DFT results

chalcopyrite AlCuTe2, (101) face
functional: r2SCAN+rVV10
surface energy: 0.56 J/m²

SnTi2Zr (Cmcm, no. 63), (001) face
functional: r²SCAN
surface energy: 1.73 J/m²

Cu4Ge4Sr3 (Immm, no. 71), (017) face
functional: r²SCAN
surface energy: 0.82 J/m²

Ba24GeO40Si7 (I-4m2, no. 119), (100) face
functional: r²SCAN
surface energy: 1.02 J/m²

CdGeNa2S4 (I-4, no. 82), (100) face
functional: r²SCAN
surface energy: 0.41 J/m²

NaWO3 (Pm-3m), (310) surface
functional: r²SCAN
surface energy: 1.24 J/m²

B6Y (Pm-3m, no. 221), (211) face
functional: r²SCAN
surface energy: 1.85 J/m²

Cd2HgMgTe4 (I-42m, no. 121), (102) face
functional: r2SCAN+rVV10
surface energy: 0.37 J/m²